| crystal | case | method | remark | result |
|---|---|---|---|---|
| α-SiO$_2$ (cristobalite) (101) functionalized with 4.9 NH$_2$ groups per nm² | etch step (*O)3SiF + HF(g) + NH3(g) → (*O)2SiF2 + *OH + NH3(g) (HF breaking the Si-O back bond, with NH3 as the proton's relay), simulation box with 1.63 nm² in-plane area | r2SCAN+rVV10 | the surface is metastable, as it has a lower form | outward dipole difference per cell, μ$_{final}$ − μ$_{initial}$, between the surfaces after and before the step, with any gaseous product desorbed -0.20 e Å |
| Ge(100)-(2×1), with one H on each dimer atom | etch step (*Ge)2(*GeH)GeCl + HF(g) → (*Ge)2GeClF + *GeH2 (HF breaking the Ge-Ge dimer bond), 1.28 nm² cell | r2SCAN+rVV10 | - | change in outward dipole moment per cell from the initial surface to the transition state 0.00 e Å; Hirshfeld charge of the reacting F in the TS -0.15 e; Hirshfeld charge of the reacting H in the TS 0.08 e; change in outward dipole moment per cell from the initial surface to the adsorbed products -0.02 e Å |
| bare Si(100)-p(2×2) with buckled dimers | reaction SiH3(NiPr2) → SiH3* + NiPr2* (dissociative adsorption), simulation box cross-sectional area: 1.18 nm2 | r2SCAN+rVV10 | - | change in outward dipole moment per cell from the initial surface to the transition state 0.48 e Å; Hirshfeld partial charge of the reacting N at the TS -0.12 e |
| hydroxylated m-HfO$_2$(001) surface with 7.6 nm⁻² of bridging OH | reaction O-H* + (O)2SiCl2* → (O)3SiCl* + HCl (later ligand exchange; following O-H* + SiCl4 → O-SiCl3* + HCl and then O-H* + O-SiCl3* → (O)2SiCl2* + HCl; the grafted Si is bonded to three O of the surface), simulation box cross-sectional area: 1.06 nm2 | r2SCAN+rVV10 | the saddle covers only part of the step; the saddle may be that of another motion | change in outward dipole moment per cell from the initial surface to the transition state -0.40 e Å |
| clean, dimer-reconstructed Si$_{0.5}$Ge$_{0.5}$(100) with buckled dimers in a p(2×2) cell | etch step (*Ge)(*GeCl)(*Si)SiCl → the surface without it + SiCl2(g) (SiCl2 leaving, with its neighbour's Cl; once the site has reacted with 1 Cl2), simulation box with 1.22 nm² in-plane area | r2SCAN+rVV10 | for the first to leave a perfect terrace; one random arrangement of the alloy | outward dipole difference per cell, μ$_{final}$ − μ$_{initial}$, between the surfaces after and before the step, with any gaseous product desorbed 0.30 e Å |
| clean α-Al$_2$O$_3$(1$\bar{1}$02) surface | etch step *OH + *OH → *O + H2O(g) (H2O forming from OH and a neighbouring OH; once the site has reacted with 2 HCl), simulation box with 1.22 nm² in-plane area | r2SCAN+rVV10 | - | change in outward dipole moment per cell from the initial surface to the transition state -0.10 e Å; highest occupied energy level of the slab relative to vacuum after the reaction step and removal of any gaseous product -7.57 eV; vacuum-aligned lowest unoccupied level of the product slab, free of gaseous products -3.84 eV; outward dipole difference per cell, μ$_{final}$ − μ$_{initial}$, between the surfaces after and before the step, with any gaseous product desorbed -0.30 e Å |